{"formula": "CH₃O adsorbed on a (211) iridium surface already carrying 1.6 ethylcyclopentadienyl ligands per square nanometer", "case": "in-plane cell area 1.82 nm²", "xc": "rev-vdW-DF2", "minimum bond length from adsorbed-species oxygen to surface iridium [Å]": 2.11, "C-H bond length of the adsorbed species [Å]": 1.10, "C-O bond length of the adsorbed species [Å]": 1.44}
{"formula": "oxygen-vacancy–nitrogen complex near the interface of an amorphous HfO₂ film on amorphous InGaZn₄O₇", "case": "in the amorphous InGaZn₄O₇, 2.7 Å away from interface 1", "xc": "TASK", "remark": "one site in one model; the defect moves or rebonds away from this site; includes a wider rearrangement of the stack; an unsure charge correction; its depth differs with its charge; the same calculation in HSE06 missed its lab check", "thermodynamic charge-state transition energy (+4/0) measured from the valence band top of amorphous InGaZn₄O₇ [eV]": 1.06, "thermodynamic charge-state transition energy (+4/-1) measured from the valence band top of amorphous InGaZn₄O₇ [eV]": 1.08}